Q: What does HSE06 (relaxed in HSE06) give for Cl on O's site in amorphous In-Ga-Zn oxide (In:Ga:Zn = 5:1:3) (at an O site originally bonded to Ga at 1.88 Å, In at 2.16 Å, In at 2.18 Å, In at 2.23 Å) (remark: a learned potential made the glass; not checked against measurements; one site in one model)?
A: The reaction energy for filling the oxygen vacancy with ½Cl$_{2}$ (charge state 0 → +1, Fermi level at the CBM, negative if favorable) is -0.63 eV and the reaction energy for filling the oxygen vacancy with ½Cl$_{2}$ (charge state +2 → +1, Fermi level at the CBM, negative if favorable) is 0.13 eV.

Task: estimate the HSE06 (relaxed in HSE06) result for the F dopant at the O site of amorphous Ga-Zn-O with cation ratio Ga:Zn = 1:2 (O site, d(Ga–O) = 1.86, 1.87 Å and d(Zn–O) = 2.00 Å in the defect-free cell) (remark: a learned potential made the glass; not checked against measurements; one site in one model).
Answer: reaction energy for filling the oxygen vacancy with ½F$_{2}$ (charge state 0 → +1, Fermi level at the CBM, negative if favorable) -3.89 eV and reaction energy for filling the oxygen vacancy with ½F$_{2}$ (charge state +2 → +1, Fermi level at the CBM, negative if favorable) -4.62 eV

Task: estimate the HSE06 hybrid DFT result for a-InGaZnO (In:Ga:Zn = 3:1:1) with one O atom replaced by Cl (at an O site with original In–O bond lengths of 2.10, 2.18, 2.23 and 2.40 Å) (remark: a learned potential made the glass; not checked against measurements; one site in one model).
Answer: reaction energy for filling the oxygen vacancy with ½Cl$_{2}$ (charge state 0 → +1, Fermi level at the CBM, negative if favorable) -2.57 eV and reaction energy for filling the oxygen vacancy with ½Cl$_{2}$ (charge state +2 → +1, Fermi level at the CBM, negative if favorable) -2.11 eV

Q: What does HSE06 hybrid DFT give for chlorine incorporated in place of oxygen in a low-density amorphous InGaZnO$_{4}$ network (mass density 4.75 g/cm³) (first shell of the O site before the defect is introduced: Ga at 1.82 Å, In at 2.06 and 2.11 Å) (remark: a learned potential made the glass; not checked against measurements; one site in one model; a lower form of another sort isn't counted)?
A: The reaction energy for filling the oxygen vacancy with ½Cl$_{2}$ (charge state 0 → +1, Fermi level at the CBM, negative if favorable) is -1.11 eV and the reaction energy for filling the oxygen vacancy with ½Cl$_{2}$ (charge state +2 → +1, Fermi level at the CBM, negative if favorable) is -1.66 eV.

Q: What does HSE06 hybrid DFT give for a-InGaZnO (In:Ga:Zn = 1:4:1) with one O atom replaced by F (3-fold O site, pre-defect bonds to Ga of 1.83/1.92/2.15 Å) (remark: a learned potential made the glass; not checked against measurements; one site in one model)?
A: The reaction energy for filling the oxygen vacancy with ½F$_{2}$ (charge state 0 → +1, Fermi level at the CBM, negative if favorable) is -4.03 eV and the reaction energy for filling the oxygen vacancy with ½F$_{2}$ (charge state +2 → +1, Fermi level at the CBM, negative if favorable) is -4.34 eV.

Q: What does DD-PBE0 give for the Cl dopant at the O site of amorphous In-Zn-O with cation ratio In:Zn = 1:1 (at an O site with original In–O bond lengths of 2.08, 2.09, 2.26 and 2.33 Å) (remark: a learned potential made the glass; not checked against measurements; one site in one model; includes a lasting rearrangement of the glass)?
A: The reaction energy for filling the oxygen vacancy with ½Cl$_{2}$ (charge state +2 → +1, Fermi level at the CBM, negative if favorable) is -1.22 eV.

Task: estimate the r2SCAN meta-GGA result for a-InGaZnO (In:Ga:Zn = 4:1:1) with one O atom replaced by Cl (original local environment of the O site: 1 Ga at 2.00 Å, 1 Zn at 2.07 Å, 2 In at 2.27 and 2.30 Å) (remark: a learned potential made the glass; not checked against measurements; one site in one model; includes a lasting rearrangement of the glass).
Answer: reaction energy for filling the oxygen vacancy with ½Cl$_{2}$ (charge state +2 → +1, Fermi level at the CBM, negative if favorable) -1.02 eV

Q: What does HSE06 hybrid DFT give for a-InGaZnO (In:Ga:Zn = 2:3:1) with one O atom replaced by Cl (O site, d(Ga–O) = 1.85, 2.02 Å and d(In–O) = 2.09 Å in the defect-free cell) (remark: a learned potential made the glass; not checked against measurements; one site in one model)?
A: The reaction energy for filling the oxygen vacancy with ½Cl$_{2}$ (charge state 0 → +1, Fermi level at the CBM, negative if favorable) is -1.50 eV and the reaction energy for filling the oxygen vacancy with ½Cl$_{2}$ (charge state +2 → +1, Fermi level at the CBM, negative if favorable) is -1.18 eV.

Task: estimate the HISS result for a-InGaZnO (In:Ga:Zn = 1:1:4) with one O atom replaced by Cl (O site, d(Ga–O) = 1.85, 1.85 Å and d(Zn–O) = 1.92 Å in the defect-free cell) (remark: a learned potential made the glass; not checked against measurements; one site in one model).
Answer: reaction energy for filling the oxygen vacancy with ½Cl$_{2}$ (charge state 0 → +1, Fermi level at the CBM, negative if favorable) -1.89 eV and reaction energy for filling the oxygen vacancy with ½Cl$_{2}$ (charge state +2 → +1, Fermi level at the CBM, negative if favorable) -2.76 eV

Task: estimate the HSE06 hybrid DFT result for the F dopant at the O site of amorphous In-Zn-O with cation ratio In:Zn = 2:1 (first shell of the O site before the defect is introduced: Zn at 1.90 Å, In at 2.05 and 2.08 Å) (remark: a learned potential made the glass; not checked against measurements; one site in one model).
Answer: reaction energy for filling the oxygen vacancy with ½F$_{2}$ (charge state 0 → +1, Fermi level at the CBM, negative if favorable) -4.13 eV and reaction energy for filling the oxygen vacancy with ½F$_{2}$ (charge state +2 → +1, Fermi level at the CBM, negative if favorable) -3.55 eV

Q: What does r2SCAN meta-GGA give for a-InGaZnO (In:Ga:Zn = 3:2:1) with one O atom replaced by N (oxygen position formerly bound to gallium (1.82 Å), zinc (1.88 Å) and indium (2.14 Å)) (remark: a learned potential made the glass; not checked against measurements, and a related check on crystals missed; one site in one model)?
A: The reaction energy for filling the oxygen vacancy with ½N$_{2}$ (charge state 0 → -1, Fermi level at the CBM, negative if favorable) is 0.77 eV and the reaction energy for filling the oxygen vacancy with ½N$_{2}$ (charge state +2 → -1, Fermi level at the CBM, negative if favorable) is 1.18 eV.

Task: estimate the HISS result for the F dopant at the O site of amorphous In-Zn-O with cation ratio In:Zn = 1:2 (O site, originally CN = 4 with r(Zn–O) = 1.96, 2.03 Å and r(In–O) = 2.06, 2.46 Å) (remark: a learned potential made the glass; not checked against measurements; one site in one model).
Answer: reaction energy for filling the oxygen vacancy with ½F$_{2}$ (charge state 0 → +1, Fermi level at the CBM, negative if favorable) -4.08 eV and reaction energy for filling the oxygen vacancy with ½F$_{2}$ (charge state +2 → +1, Fermi level at the CBM, negative if favorable) -6.66 eV